Computed values

[transition-state theory on rev-vdW-DF2//r²SCAN+rVV10] bare Cu(111) slab, reaction Ru(tmm)(CO)3 → Ru(tmm)(CO)2* + CO* (Ru(tmm)(CO)3 = tricarbonyl(trimethylenemethane)ruthenium) at a full inhibitor layer of butyltrihydroxysilane (bound by Si(nBu)(OH)3 → SiC4H11O3* + ½ H2; 5.4 per nm²), 1.48 nm² cell, gas at 10 Pa (remark: not checked against measurements; a surface atom is drawn up, over an unknown barrier; from a constrained structure, not a true saddle; its electronic state is in doubt; the reference layer relaxed to a lower form; with estimated vibrations): activation energy of the reaction from the adsorbed state, from the local Arrhenius slope at 250 °C = 3.61 eV, log10 of the rate constant from the adsorbed state in s⁻¹ at 250 °C = -22.2, lg of the reactive collision probability at the surface at 250 °C = -38.7
[transition-state theory on rev-vdW-DF2//r²SCAN+rVV10] β-Si3N4(0001) with 6.0 Si-H and 6.0 NH per nm², reaction N-H* + HfCp(NMe2)3 → N-Hf(C5H5)(NMe2)2* + HNMe2 (HfCp(NMe2)3 = (cyclopentadienyl)tris(dimethylamido)hafnium), 1.50 nm² cell, gas at 10 Pa (remark: this method missed its lab check on sticking probabilities): activation energy of the reaction from the adsorbed state, from the local Arrhenius slope at 250 °C = 1.69 eV, log10 of the rate constant from the adsorbed state in s⁻¹ at 250 °C = -7.0, log10 of the reverse rate constant in s⁻¹ at 250 °C = 9.4, lg of the reactive collision probability at the surface at 250 °C = -20.2
[transition-state theory on optB88-vdW//r²SCAN+rVV10] amorphous Al2O3 with 7.2 OH per nm², reaction [C8H11O2Si]* + Mo(CO)6 → [C8H11O2Si]Mo(CO)5* + CO at a full inhibitor layer of trimethoxy(phenyl)silane (bound by SiPh(OMe)3 + H* → SiC8H11O2* + CH4O; 1.8 per nm²), 1.11 nm² cell, gas at 10 Pa (remark: not checked against measurements; one patch of a glass that a learned potential made; the slab has a lower form; with estimated vibrations): activation energy of the reaction from the adsorbed state, from the local Arrhenius slope at 250 °C = 1.30 eV, log10 of the rate constant from the adsorbed state in s⁻¹ at 250 °C = 0.4, log10 of the reverse rate constant in s⁻¹ at 250 °C = 8.1, lg of the reactive collision probability at the surface at 250 °C = -9.7
[transition-state theory on HSE06-D3(BJ)//r²SCAN+rVV10] a-HfO2 with an OH site density of 6.7 sites/nm², reaction O-H* + MoO2Cl2 → O-MoO2Cl* + HCl at a full inhibitor layer of bis(dimethylamino)dimethylsilane (bound by SiMe2(NMe2)2 + H* → SiC4H12N* + C2H7N; 1.7 per nm²), less one molecule per cell,, 1.19 nm² cell, gas at 10 Pa (remark: not checked against measurements; a lower path may exist; from a constrained structure, not a true saddle; includes a rearrangement of the surface; one patch of a glass that a learned potential made; the top may be a constrained point on the way into the layer; with estimated vibrations): activation energy of the reaction from the adsorbed state, from the local Arrhenius slope at 400 °C = 0.76 eV, log10 of the rate constant from the adsorbed state in s⁻¹ at 400 °C = 7.5, log10 of the reverse rate constant in s⁻¹ at 400 °C = 8.9, lg of the reactive collision probability at the surface at 400 °C = 0.0
[transition-state theory on rev-vdW-DF2//r²SCAN+rVV10] bare Ru(0001) slab, reaction [C4H9S]* + Hf(MeCp)2Me2 → Me* + [C4H9S]Hf(MeCp)2Me (Hf(MeCp)2Me2 = dimethylbis(methylcyclopentadienyl)hafnium) at a full inhibitor layer of butanethiol (bound by BuSH → C4H9S* + ½ H2; 5.7 per nm²), 1.57 nm² cell, gas at 10 Pa (remark: not checked against measurements; a structure isn't fully relaxed; an inhibitor lifts off the surface, over an unknown barrier; from a constrained structure, not a true saddle; with estimated vibrations): activation energy of the reaction from the adsorbed state, from the local Arrhenius slope at 250 °C = 3.47 eV, log10 of the rate constant from the adsorbed state in s⁻¹ at 250 °C = -22.2, lg of the reactive collision probability at the surface at 250 °C = -36.8
[transition-state theory on r²SCAN+rVV10] bare Mo(110) slab, reaction C5H13O2Si* + H2 → C5H14O2Si + H* at a full inhibitor layer of trimethoxy(propyl)silane (bound by Si(nPr)(OMe)3 → SiC5H13O2* + CH2O* + ½ H2; 2.0 per nm²), 1.54 nm² cell, gas at 10 Pa (remark: this method missed its lab check on layers' densities and losses; a lower path may exist; an unconfirmed saddle; the saddle may be that of another motion; with estimated vibrations): activation energy of the reaction from the adsorbed state, from the local Arrhenius slope at 250 °C = 1.07 eV, log10 of the forward prefactor in s⁻¹ at 250 °C, with the adsorbed state as the initial state = 10.3, log10 of the rate constant from the adsorbed state in s⁻¹ at 250 °C = -0.1, log10 of the reverse rate constant in s⁻¹ at 250 °C = -1.9, lg of the reactive collision probability at the surface at 250 °C = -11.8
[transition-state theory on rev-vdW-DF2//r²SCAN+rVV10] clean (100) surface of TiN, reaction [C6H6N]* + CCTBA → [C6H6N]Co2(CO)5(C6H10)* + CO (CCTBA = dicobalt hexacarbonyl tert-butylacetylene) at a full inhibitor layer of aniline (bound by aniline → C6H6N* + ½ H2; 4.5 per nm²), less one molecule per cell,, 1.78 nm² cell, gas at 10 Pa (remark: not checked against measurements; from a constrained structure, not a true saddle; with estimated vibrations): activation energy of the reaction from the adsorbed state, from the local Arrhenius slope at 250 °C = 3.01 eV, log10 of the rate constant from the adsorbed state in s⁻¹ at 250 °C = -16.1, lg of the reactive collision probability at the surface at 250 °C = -29.1
[transition-state theory on optB88-vdW//r²SCAN+rVV10] bare W(110), reaction [C6H6N]* + HfCp2Me2 → Me* + [C6H6N]Hf(C5H5)2Me* (HfCp2Me2 = bis(cyclopentadienyl)dimethylhafnium) at a full inhibitor layer of aniline (bound by aniline → C6H6N* + ½ H2; 2.7 per nm²), 1.48 nm² cell, gas at 10 Pa (remark: not checked against measurements; from a constrained structure, not a true saddle; its electronic state is in doubt; with estimated vibrations): activation energy of the reaction from the adsorbed state, from the local Arrhenius slope at 250 °C = 0.07 eV, log10 of the rate constant from the adsorbed state in s⁻¹ at 250 °C = 9.3, log10 of the one-way (forward) rate per site in s⁻¹ at 250 °C, with no reverse reaction = 3.6
[transition-state theory on HSE06-D3(BJ)//r²SCAN+rVV10] Cl-terminated α-cristobalite SiO2(101) (4.9 Cl/nm²), reaction Cl* + Hf(NEtMe)4 → NEtMe* + HfCl(NEtMe)3 (Hf(NEtMe)4 = tetrakis(ethylmethylamido)hafnium), 1.63 nm² cell, gas at 10 Pa (remark: r2SCAN+rVV10 missed its lab check on sticking probabilities; a lower path may exist): activation energy of the reaction from the adsorbed state, from the local Arrhenius slope at 250 °C = 1.03 eV, log10 of the rate constant from the adsorbed state in s⁻¹ at 250 °C = 1.0, log10 of the reverse rate constant in s⁻¹ at 250 °C = 8.1, lg of the reactive collision probability at the surface at 250 °C = -11.5